{"formula": "HfSiO4", "sg": "I41/amd, #141", "case": "defect pair of a substitutional Al impurity at the Si site and an interstitial H atom, global-minimum configuration found for each charge state", "xc": "HSE06", "remark": "the pair may not be bound; not checked against measurements", "lowest principal elastic dipole moment at charge -2 and EF = Ev (positive sign: defect expands the lattice) [eV]": 6.8, "intermediate principal value of the elastic dipole tensor (positive = expansive) for charge state -2, Fermi level at the VBM [eV]": 10.8, "largest principal value of the elastic dipole tensor in charge state -2 with the Fermi level at the VBM (positive for lattice expansion) [eV]": 27.3}
{"formula": "dissociation of adsorbed AlH(CH3)2 into adsorbed AlH(CH3) and CH3 on the Al/Ir-terminated IrAl(110) surface bearing 2.9 PF3 per nm²", "case": "slab cell with a surface area of 1.02 nm²", "xc": "harmonic transition-state theory on rev-vdW-DF2", "remark": "this method missed its lab check on clean surfaces' barriers; a bond is so stretched that an adsorbate may be little more than its pieces; the layer rearranges into a higher form than its reference, and a lower one may exist", "log10(k1/s⁻¹), forward step, T = 200 °C": 8.5, "log10(k1/s⁻¹), forward step, T = 300 °C": 9.3, "log10(k1/s⁻¹), forward step, T = 400 °C": 9.8, "log10(k_rev/s⁻¹) at 300 °C, per site at unit coverages": 5.1}
{"formula": "the gas-phase ligand exchange InCl3 + SiF4 → InCl2F + SiClF3", "xc": "transition-state theory with Eckart tunneling on PBE0-D3(BJ)//ωB97X-D3(BJ)", "remark": "not checked against measurements; part of the path wasn't followed, so the barrier may be higher", "decadic logarithm of the reaction rate constant in cm³ per molecule per second at 100 °C in the high-pressure limit": -23.6, "decadic logarithm of the reaction rate constant in cm³ per molecule per second at 200 °C in the high-pressure limit": -21.2, "decadic logarithm of the reaction rate constant in cm³ per molecule per second at 300 °C in the high-pressure limit": -19.9, "decadic logarithm of the reaction rate constant in cm³ per molecule per second at 400 °C in the high-pressure limit": -19.0}
{"formula": "Sn(NMe2)4 adsorbed on hydroxylated rutile SnO2(110), with 4.7 terminal OH and 4.7 bridging OH per nm²", "case": "non-dissociative adsorption, θ = 0.78 nm⁻²", "xc": "rev-vdW-DF2//r2SCAN+rVV10", "remark": "not checked against measurements; depends on the slab's thickness; at best metastable, as a reacted form is lower in r2SCAN+rVV10", "adsorption energy, defined as E(adsorbate/surface) − E(surface) − E(free adsorbate) [eV]": -0.93}
{"formula": "wurtzite GaN", "sg": "P63mc", "case": "B on Ga's site next to F on N's site, charge +1, spin 1/2, about C1 symmetry, nucleus: N with 4 Ga at 1.93 to 1.96 Å, 1.96 Å from the atom with the most spin", "xc": "HSE06", "remark": "this charge is never the stable one", "¹⁴N HFC principal value Aii (lowest in magnitude) [MHz]": 36.4, "¹⁴N A-tensor eigenvalue of intermediate magnitude [MHz]": 36.7, "largest-magnitude principal value of the ¹⁴N hyperfine tensor [MHz]": 46.0, "core-polarization contribution to the ¹⁴N isotropic hyperfine coupling constant [MHz]": -2.47}
{"formula": "HfO2(-111) (monoclinic, hydroxylated, 2.3 terminal OH nm⁻² + 2.3 bridging OH nm⁻²)", "case": "surface O atom (bonded to 3 Hf, and to W of the adsorbate; 1.4 Å below the adsorbate-free surface's top heavy atom) beside the adsorbed product of the step O-W(NtBu)2(NMe2)* + H2O → O-W(NtBu)2(OH)* + HNMe2 (earlier: W(NtBu)2(NMe2)2 binds at O-H and loses NMe2 as HNMe2), adsorbate coverage of 0.76 per nm²", "xc": "PBEsol ΔSCF on r2SCAN+rVV10 geometries", "remark": "its lab check passed, but had no case like this; the product may have lower forms", "O 1s BE (vs. E_vac of the adsorbate-free surface, one-point calibration to experiment) [eV]": 535.46, "O 1s core-level shift with respect to the substrate line [eV]": 0.11}
{"formula": "amorphous In-Ga-Zn oxide (In:Ga:Zn = 3:1:1)", "case": "O atom (bonded to 1 In, 2 Ga and 1 Zn; 3.99 Å from the defect) at interstitial H (charge -1; as a hydroxyl; nearest metals Zn at 2.3 Å, In at 2.4 Å, In at 2.5 Å, In at 3.0 Å and In at 3.2 Å)", "xc": "HSE06 on r2SCAN geometries", "remark": "such values missed their lab check; a learned potential made the glass; it may ionize in a larger cell; metals trap two of the electrons, and in HSE06 such forms are almost never as stable as charge +1", "C_Q(¹⁷O) [MHz]": 3.56}
{"formula": "Ta4N3", "sg": "I4/mmm, #139", "case": "interstitial F (F_i) diffusion, fastest direction, approximately isotropic, F kicking N out of its site", "xc": "r2SCAN + harmonic transition-state theory", "remark": "not checked against measurements", "base-10 logarithm of the diffusivity D (m²/s) at 100 °C": -40.3, "base-10 logarithm of the diffusivity D (m²/s) at 400 °C": -25.3, "base-10 logarithm of the diffusivity D (m²/s) at 800 °C": -18.4, "effective activation energy of diffusivity, −kB d(ln D)/d(1/T), at 400 °C [eV]": 2.48, "log10 of the diffusion pre-exponential factor D0 (m²/s) at 400 °C": -6.7}
{"formula": "amorphous HfO2 on amorphous InGaZn4O7", "case": "Ga atom (bonded to 3 O at 1.85 to 1.88 Å and 1 N at 1.96 Å; bonded to the added N; 0.3 Å into the amorphous InGaZn4O7 from the interface) at an O vacancy with added N (charge +2; spin moment 1 μB; 0.6 Å into the amorphous HfO2 from the interface) in a stack", "xc": "r2SCAN ΔSCF on HSE06 geometries", "remark": "atoms' shifts narrowly missed their lab check; one small model of the interface; the mean of any spin-split line; includes a wider rearrangement of the stack", "ΔEB(Ga 2p) referenced to the average line position inside the a-InGaZn4O7 layer without the defect [eV]": 0.04}
{"formula": "rutile GeO2", "case": "defect pair of an O vacancy defect and an O vacancy defect, charge +1, spin 1/2, about C2h symmetry, nucleus: Ge with 4 O at 1.86 to 1.97 Å, with the most spin, mean of 2 alike", "xc": "HSE06", "CQ(⁷³Ge) [MHz]": 57.7, "quadrupolar asymmetry parameter ηQ": 0.50, "Voronoi atomic spin population ρ [electrons]": 0.266, "Ns↑ − Ns↓ in the atom's PAW sphere [electrons]": 0.160, "spin-up minus spin-down p occupation in the atom's PAW sphere [electrons]": 0.054, "integrated d spin density inside the atomic PAW sphere [electrons]": 0.005}
{"formula": "amorphous In-Zn oxide (In:Zn = 5:1)", "case": "O atom (bonded to 2 In and 2 Zn; 2.82 Å from the defect) at an O vacancy (charge 0; the missing O was bonded to 3 In and 1 Zn; nearest metals In at 2.1 Å, Zn at 2.1 Å, In at 2.1 Å, In at 2.4 Å and In at 3.8 Å)", "xc": "r2SCAN", "remark": "not checked against measurements; a learned potential made the glass; it may ionize in a larger cell; with the core hole its sign may differ", "ΔEB(O 1s, initial state) with respect to the pristine-film O average [eV]": 0.04, "O 1s binding energy shift in the initial-state approximation, relative to the same atom without the defect [eV]": 0.43}
{"formula": "(Al, V) co-doped monoclinic HfO2 (P21/c) with 9.38% Al and 9.38% V on the cation sites", "case": "relaxed lattice parameters and positions (zero stress), one Hf26Al3V3O64 SQS, no configurational averaging", "xc": "r2SCAN+rVV10", "remark": "not checked against measurements", "bulk modulus (Voigt–Reuss–Hill average) [GPa]": 203, "G_VRH [GPa]": 88}